First-principles data

Task: estimate the vdW-DF2 result for orthorhombic WMoO₆ (Pmma) (Pmma order with 33% unlike pairs).
Answer: energy relative to the Pmma ordering with 67% unlike pairs -0.733 meV/atom